Calculated properties

r²SCAN predicts that a Hf2Ga3/GaN (10-10) Schottky contact has an interfacial energy per unit area (γ_int) of 0.90 J m-2. r²SCAN gives LuSi on 4H-SiC(0001) an interfacial energy per unit area (γ_int) of 2.04 J m-2. r²SCAN gives an Y2C/6H-SiC (000-1) Schottky contact an interfacial energy per unit area (γ_int) of 0.83 J m-2. r²SCAN predicts that a TaB2/InGaAs2 (001) Schottky contact has an interfacial energy per unit area (γ_int) of 1.28 J m-2. r²SCAN gives YGe on Ga2AsSb(001) an interfacial energy per unit area (γ_int) of -0.89 J m-2. r²SCAN predicts that a BePd/AlGaN2 (000-1) Schottky contact has an interfacial energy per unit area (γ_int) of 0.33 J m-2. r²SCAN gives Nb2Se on InGaAs2(110) an interfacial energy per unit area (γ_int) of 0.53 J m-2. r²SCAN predicts that a Ti2Ga3/Ge (111) Schottky contact has an interfacial energy per unit area (γ_int) of 0.76 J m-2.